r2SCAN meta-GGA predicts that tetragonal CaCuZnGe₂ in #119 has a L* (CIELAB colour) of 72, a CIELAB red-green coordinate a* of 1, a b* (CIELAB color) of -5 and a metric chroma C*ab of 6. r2SCAN meta-GGA predicts that Zn5Al in Cmmm has a L* (CIELAB colour) of 94, a CIELAB red-green coordinate a* of 7, a b* (CIELAB color) of 7 and a metric chroma C*ab of 10. r2SCAN meta-GGA predicts that hexagonal Hf₆RhGa₂ in #189 has a L* (CIELAB colour) of 76, a CIELAB red-green coordinate a* of -1, a b* (CIELAB color) of 0.00 and a metric chroma C*ab of 1. r2SCAN meta-GGA predicts that orthorhombic LaRu₂AlC in #63 has a L* (CIELAB colour) of 77, a CIELAB red-green coordinate a* of 2, a b* (CIELAB color) of 2 and a metric chroma C*ab of 2. r2SCAN meta-GGA predicts that hexagonal ordered Ti₃In₀.₅Ga₀.₅ in #187 has a L* (CIELAB colour) of 78, a CIELAB red-green coordinate a* of 3, a b* (CIELAB color) of 2 and a metric chroma C*ab of 3. r2SCAN meta-GGA gives orthorhombic SrCu₂Zn₃ in #63 a L* (CIELAB colour) of 85, a CIELAB red-green coordinate a* of 1, a b* (CIELAB color) of 13 and a metric chroma C*ab of 13. r2SCAN meta-GGA gives tetragonal Sr₂Cu₄AgAs₃ in #115 a L* (CIELAB colour) of 71, a CIELAB red-green coordinate a* of 9, a b* (CIELAB color) of 3 and a metric chroma C*ab of 9. r2SCAN meta-GGA predicts that orthorhombic Pd₂RuSe₂ in #72 has a L* (CIELAB colour) of 78, a CIELAB red-green coordinate a* of 0.00, a b* (CIELAB color) of 0.00 and a metric chroma C*ab of 0.00. r2SCAN meta-GGA predicts that Sr3Pd2Au2Sn4 in Immm has a L* (CIELAB colour) of 75, a CIELAB red-green coordinate a* of -1, a b* (CIELAB color) of 8 and a metric chroma C*ab of 8. r2SCAN meta-GGA predicts that orthorhombic Y₃Ag₄Zn₄ in #71 has a L* (CIELAB colour) of 86, a CIELAB red-green coordinate a* of -4, a b* (CIELAB color) of 15 and a metric chroma C*ab of 15. r2SCAN meta-GGA gives tetragonal YRh₂In in #123 a L* (CIELAB colour) of 74, a CIELAB red-green coordinate a* of 3, a b* (CIELAB color) of 9 and a metric chroma C*ab of 9. r2SCAN meta-GGA predicts that orthorhombic Ni₂Pd₄P₃ in #38 has a L* (CIELAB colour) of 76, a CIELAB red-green coordinate a* of 1, a b* (CIELAB color) of 6 and a metric chroma C*ab of 6. r2SCAN meta-GGA gives rhombohedral Rh₃AuB in #166 a L* (CIELAB colour) of 85, a CIELAB red-green coordinate a* of -1, a b* (CIELAB color) of 7 and a metric chroma C*ab of 7. r2SCAN meta-GGA gives orthorhombic Ca₂Ir₅B₄ in #69 a L* (CIELAB colour) of 74, a CIELAB red-green coordinate a* of -3, a b* (CIELAB color) of 1 and a metric chroma C*ab of 4. r2SCAN meta-GGA gives orthorhombic La₆NiZn₅ in #71 a L* (CIELAB colour) of 82, a CIELAB red-green coordinate a* of -4, a b* (CIELAB color) of -1 and a metric chroma C*ab of 4. r2SCAN meta-GGA gives monoclinic Sr₃Mg₂Au₄ in #12 a L* (CIELAB colour) of 85, a CIELAB red-green coordinate a* of -5, a b* (CIELAB color) of 6 and a metric chroma C*ab of 8. r2SCAN meta-GGA predicts that Ni8P in I4/mmm has a L* (CIELAB colour) of 85, a CIELAB red-green coordinate a* of -1, a b* (CIELAB color) of 3 and a metric chroma C*ab of 3. r2SCAN+rVV10 gives rhombohedral PaHSeCl in #160 a L* (CIELAB colour) of 54, a CIELAB red-green coordinate a* of 0.00, a b* (CIELAB color) of -8 and a metric chroma C*ab of 8. r2SCAN meta-GGA gives monoclinic YRh₈P₂ in #12 a L* (CIELAB colour) of 85, a CIELAB red-green coordinate a* of -1, a b* (CIELAB color) of 4 and a metric chroma C*ab of 4. r2SCAN meta-GGA gives β-Ta₂H a L* (CIELAB colour) of 76, a CIELAB red-green coordinate a* of -1, a b* (CIELAB color) of 1 and a metric chroma C*ab of 1. r2SCAN meta-GGA gives orthorhombic CaPdZn₂Ge in #44 a L* (CIELAB colour) of 80, a CIELAB red-green coordinate a* of 1, a b* (CIELAB color) of 6 and a metric chroma C*ab of 6. r2SCAN meta-GGA gives monoclinic Y₅ScSe₆ in #12 a L* (CIELAB colour) of 80, a CIELAB red-green coordinate a* of 0.00, a b* (CIELAB color) of 47 and a metric chroma C*ab of 47. r2SCAN meta-GGA predicts that tetragonal CaCo₂B₂N in #139 has a L* (CIELAB colour) of 78, a CIELAB red-green coordinate a* of -1, a b* (CIELAB color) of 7 and a metric chroma C*ab of 7. r2SCAN meta-GGA predicts that Mg3Ga2Al in Ibam has a L* (CIELAB colour) of 89, a CIELAB red-green coordinate a* of -1, a b* (CIELAB color) of -2 and a metric chroma C*ab of 2. r2SCAN meta-GGA gives orthorhombic Ti₃Mo₂Pt in #65 a L* (CIELAB colour) of 80, a CIELAB red-green coordinate a* of 2, a b* (CIELAB color) of 3 and a metric chroma C*ab of 4. r2SCAN meta-GGA gives BaTa5O8 in P4/m a L* (CIELAB colour) of 65, a CIELAB red-green coordinate a* of -4, a b* (CIELAB color) of 0.00 and a metric chroma C*ab of 4. r2SCAN meta-GGA predicts that orthorhombic Ni₂InSn₂ in #59 has a L* (CIELAB colour) of 82, a CIELAB red-green coordinate a* of -1, a b* (CIELAB color) of 13 and a metric chroma C*ab of 13. r2SCAN meta-GGA predicts that CaAu2Al4Si in P4/nmm has a L* (CIELAB colour) of 73, a CIELAB red-green coordinate a* of -1, a b* (CIELAB color) of -4 and a metric chroma C*ab of 4. r2SCAN meta-GGA gives orthorhombic LaAl₂ in #74 a L* (CIELAB colour) of 81, a CIELAB red-green coordinate a* of -2, a b* (CIELAB color) of -1 and a metric chroma C*ab of 2. r2SCAN+rVV10 predicts that trigonal Y₃Bi₂S in #164 has a L* (CIELAB colour) of 69, a CIELAB red-green coordinate a* of -1, a b* (CIELAB color) of -1 and a metric chroma C*ab of 1. r2SCAN meta-GGA gives Ba6Au5As in Immm a L* (CIELAB colour) of 69, a CIELAB red-green coordinate a* of 0.00, a b* (CIELAB color) of 16 and a metric chroma C*ab of 16. r2SCAN+rVV10 predicts that USbSe in P4/nmm has a L* (CIELAB colour) of 63, a CIELAB red-green coordinate a* of 9, a b* (CIELAB color) of -4 and a metric chroma C*ab of 10.